{"compound": "bare (110) face of NiAl", "system": "surface Ni atom (bonded to 6 Al and 4 Ni, and to C of the adsorbate; 0.1 Å below the adsorbate-free surface's top heavy atom) beside reacted acetic acid (split into C2H3O (on Al and Ni) and OH (on Al and Ni)), coverage 1.08 × 10¹⁴ cm⁻²", "method": "r2SCAN ΔSCF on r2SCAN+rVV10 geometries", "remark": "its lab check passed, but had no case like this; other products may be lower", "binding energy of the Ni 2p3/2 photoemission line (zero at the Fermi level, calibrated using one measured line) [eV]": 853.50, "XPS chemical shift of Ni 2p3/2 from the substrate component [eV]": 0.63, "initial-state contribution to the Ni 2p3/2 core-level shift relative to the substrate peak [eV]": 0.68, "Ni 2p3/2 core-level shift from the substrate line (final-state part only) [eV]": -0.05}
{"compound": "isolated neutral Xe–Re atom pair", "system": "lowest electronic state found, positive when Re carries the partial positive charge", "method": "scalar-relativistic r2SCAN", "electric dipole moment μ(r = 1.5 Å) [D]": -0.13, "electric dipole moment μ(r = 1.6 Å) [D]": -0.15, "electric dipole moment μ(r = 1.8 Å) [D]": -0.50, "electric dipole moment μ(r = 2 Å) [D]": -0.61, "electric dipole moment μ(r = 2.2 Å) [D]": -3.70, "electric dipole moment μ(r = 2.4 Å) [D]": -3.49}
{"compound": "fluorinated α-phase Al2O3(0001) with 10.2 F per square nanometre", "system": "reaction Al* + 3 F* + 3 SiI4(g) → Al vacancy + AlI3(g) + 3 SiFI3(g) at a top Al atom (originally bonded to 3 F and 3 O), restructured surface, 1.37 nm² supercell", "method": "RPBE//r2SCAN+rVV10", "remark": "r2SCAN+rVV10 missed its lab check on which materials etch; the starting site has a lower form; the surface has many rebuilt forms, and lower ones may exist", "total reaction energy per atom removed [eV]": 2.22}
{"compound": "CH3CH2I* → CH2CH2I* + H* on Mo(110)", "method": "optB88-vdW//rev-vdW-DF2", "remark": "the same calculation in rev-vdW-DF2 missed its lab check; the path may rise further; only an estimate, as no saddle converged; further bonds break past the saddle; the top lies below the separated reactants or products", "forward activation barrier from the adsorbed reactant [eV]": 0.08, "E_a,app (from the gas-phase reactant) [eV]": -1.33}
{"compound": "amorphous oxide with a metal composition of In:Ga:Zn = 2:1:3", "system": "In atom (with a share of the trapped electrons; neighbours O at 2.05, 2.10, 2.17 and 2.28 Å; nearest metal In at 2.76 Å; 2.39 Å from the defect) at an O vacancy holding one H (charge -1; as H on metal; the missing O was bonded to 1 In and 2 Zn; nearest metals Zn at 1.9 Å, Zn at 2.2 Å, In at 2.4 Å, In at 2.8 Å and Zn at 3.1 Å)", "method": "r2SCAN ΔSCF", "remark": "not checked against measurements; a learned potential made the glass; it may ionize in a larger cell; metals trap two of the electrons, and in HSE06 such forms are almost never as stable as charge +1; without the cell's charged background, about 0.2 eV higher per unit of positive charge", "In 3d XPS binding energy shift vs. the mean over In atoms in the defect-free film [eV]": -0.33}
{"compound": "W-doped Σ3 (112)[1-10] symmetric tilt grain boundary of fcc Ir", "system": "solute coverage of one atom per 0.72 nm²", "method": "r²SCAN", "remark": "only its sign was checked against measurements", "Rice-Wang strengthening energy per solute atom (positive = strengthening, negative = embrittling), solute in its most stable site on either fracture surface [eV]": -0.29, "change in the Griffith work of interfacial separation due to the solute (most stable site on either fracture surface) [J/m2]": -0.06}
{"compound": "solid Al(C12H28NSi2)2(Me) (C12H28NSi2 has SMILES CC(C)(C)C(=C[Si](C)(C)C)[N-][Si](C)(C)C)", "system": "molecular crystal, space group P21/c, 4 formula units per primitive cell", "method": "r2SCAN+rVV10//rev-vdW-DF2", "remark": "the same calculation in rev-vdW-DF2 missed its lab check on differences between like compounds", "ΔE_sub (static, no vibrations) [kJ/mol]": 146.5, "subl. enthalpy (298 K, ΔE_static − 2RT approximation) [kJ/mol]": 141.6}
{"compound": "adsorbed layer of Cl atoms on Cu(111)", "system": "supercell area of 0.9 nm²", "method": "rev-vdW-DF2", "E_form per adsorbate (mean, 8.9 nm⁻², Cl2(g) reference) [eV]": -1.77, "E_form per adsorbate (mean, 10.0 nm⁻², Cl2(g) reference) [eV]": -1.61, "E_form per adsorbate (mean, 12.2 nm⁻², Cl2(g) reference) [eV]": -1.00}
{"compound": "HfAl2O5 in non-crystalline form", "system": "reaction Hf-O + HF → Hf-F + H-O of one molecule with one Hf-O bond, one Hf–O bond (2.12 Å, chosen for a low saddle-point energy), Hf under attack 6-fold coordinated by O, leaving O shared by 2 Al and 1 Hf at 100° and 106° to the bond", "method": "PBE0-D3(BJ) on r2SCAN+rVV10 geometries", "remark": "a learned potential made the glass; the molecule falls apart with no barrier; the attacked bond doesn't fully break", "calculated band gap E_g of the simulation cell (Γ point, product) [eV]": 6.52}
{"compound": "bulk Ge (Fd-3m) containing Sb_Ge defects at a site fraction of 0.463% (2.0×10²⁰ cm⁻³)", "system": "periodic dopants in charge state q = 0, undoped lattice parameters from r2SCAN, w/o SOC, CB edge taken as E_c(L)", "method": "TASK on r2SCAN geometries", "remark": "not checked against measurements", "VBM energy of the doped crystal relative to the pristine VBM, after alignment at the host cores [eV]": -0.018, "unfolded spectral weight of the valence band maximum [%]": 100, "Sb contribution to the valence band maximum [%]": 0.6, "CBM shift upon doping, with host-core alignment [eV]": -0.024, "CBM spectral weight [%]": 100, "CBM weight on Sb [%]": 1.0}
{"compound": "free-standing Hf0.5Zr0.5O2 slab (parent phase: tetragonal P42/nmc, orientation: (001), cation layers: 6)", "system": "orientation given in the axes of a 3.6 × 3.6 × 5.2 Å cell, Hf planes alternating with Zr planes, 2 NH3 per surface, in-plane cell area 26 Å²", "method": "r2SCAN+rVV10", "remark": "not checked against measurements; it may have no barrier to the lower form; only metastable", "surface energy per unit area (mean of both faces, relative to the crystal and free NH3 at 0 K) [J/m2]": 0.56, "energy measured from the monoclinic (P21/c) bulk and a reservoir of free NH3 at 0 K [meV per cation]": 243.7, "reaction energy per NH3 taken up by the bare film (negative if exothermic) [eV]": -0.914, "E_rel with respect to the lowest minimum located for this film [meV per cation]": 85}
{"compound": "4H-silicon carbide", "system": "v(C)-P(Si) pair, 4H polytype, charge +2, spin 1/2, on the quasi-cubic site of C and the quasi-cubic site of Si, about C3v symmetry, nucleus: P with 3 C at 1.81 Å, part of the defect and with the most spin", "method": "HSE", "remark": "the isotropic part lacks core polarization", "isotropic hfcc a(³¹P) [MHz]": 1039, "³¹P dipolar HFC A_dip (A∥ = A_iso + 2A_dip) [MHz]": 148}